First-principles data

With DFT-r2SCAN, we obtain for a Ga atom (bonded to 4 O; 3.61 Å from the defect) at an O vacancy (charge 0; the missing O was bonded to 3 In and 1 Ga; nearest metals Ga at 1.8 Å, In at 2.0 Å, In at 2.3 Å, In at 2.6 Å and Ga at 3.6 Å) in amorphous InGaZnO4 (remark: such values missed their lab check; a learned potential made the glass; it may ionize in a larger cell) a ⁷¹Ga C_Q of 12.4 MHz and an electric field gradient asymmetry parameter of 0.58.